Computed values

Within r2SCAN molecular dynamics, the recoil ejection of Hf from the surface of fluorinated monoclinic HfO2(001), with 7.6 bridging F per nm² (kick along the outward normal to the Hf atom, which has 4 Hf-O and 2 Hf-F bonds to the surface and lies 1.13 Å below the highest atom, 1.06 nm² cell at 0 K, one trajectory after a recoil of 17.35 eV, the departing fragment being the kicked atoms with any ligands that hung on them, less any that have broken away) (remark: may be off, as the trajectory didn't conserve energy well) is found to have a kinetic energy of the departing fragment along the normal (at 138.08 fs) of 1.65 eV, a kinetic energy of the departing fragment along the normal (at 181.38 fs) of 1.57 eV, a kinetic energy of the departing fragment along the normal (at 225.27 fs) of 0.90 eV, a kinetic energy of the departing fragment along the normal (at 278.78 fs) of 0.78 eV, a kinetic energy of the departing fragment along the normal (at 330.17 fs) of 1.41 eV and a kinetic energy of the departing fragment along the normal (at 371.67 fs) of 1.46 eV.